| Formula | System | Method | Remark | Result |
|---|---|---|---|---|
| amorphous In-Ga-Zn oxide (In:Ga:Zn = 1:4:1) | O atom (neighbours Ga at 1.84 Å (which has 4 O), Zn at 2.04 Å (5 O), Ga at 2.18 Å (5 O), In at 2.27 Å (6 O)), defect-free, quenched sample 5, 1 eV broadening, energy scale calibrated to ZnO's measured peak | LAK with a full core hole on r²SCAN geometries | not checked against measurements; a learned potential made the glass | O K-edge σ_abs at peak 1 of 2 1.04 Mb; O K-edge absorption cross section at the 2nd of 2 peaks 0.98 Mb |
| amorphous indium zinc oxide with an atomic In:Zn ratio of 1:5 | O atom (of a hydroxyl; neighbours Zn at 1.99 Å (which has 5 O), Zn at 2.03 Å (4 O), Zn at 2.15 Å (5 O); H at 0.967 Å; 0.97 Å from the defect) at interstitial H (charge +1; as a hydroxyl; nearest metals Zn at 2.2 Å, Zn at 2.3 Å, Zn at 2.5 Å, Zn at 2.8 Å and Zn at 2.9 Å), 1 eV smearing, energy calibration from the experimental ZnO peak position | r²SCAN with half a core hole | not checked against measurements; a learned potential made the glass | O K-edge σ_abs at peak 1 of 3 0.77 Mb; O K-edge absorption cross section at the 2nd of 3 peaks 1.22 Mb; O K-edge absorption cross section at the 3rd of 3 peaks 0.85 Mb |
| amorphous oxide with a metal composition of In:Ga:Zn = 1:1:2 | O atom (neighbours Zn at 1.96 Å (which has 4 O), Zn at 2.04 Å (4 O), In at 2.15 Å (6 O), In at 2.15 Å (5 O)), pristine structure from quench run 6, 1 eV line broadening, absolute energy scale set by the measured peak of ZnO | r²SCAN with a full core hole | not checked against measurements; a learned potential made the glass | O K-edge σ_abs at peak 1 of 4 0.81 Mb; O K-edge absorption cross section at the 2nd of 4 peaks 0.97 Mb; O K-edge absorption cross section at the 3rd of 4 peaks 0.40 Mb; O K-edge NEXAFS peak height (absolute cross section, 4th of 4 peaks) 0.40 Mb |
| amorphous Ga-Zn oxide (Ga:Zn = 1:1) | O atom (neighbours Ga at 1.81 Å (which has 5 O), Ga at 1.84 Å (4 O), Zn at 2.06 Å (4 O)), defect-free, quenched sample 3, 1 eV broadening, energy scale calibrated to ZnO's measured peak | r²SCAN with half a core hole | not checked against measurements; a learned potential made the glass | O K-edge σ_abs at peak 1 of 2 1.40 Mb; O K-edge absorption cross section at the 2nd of 2 peaks 0.50 Mb |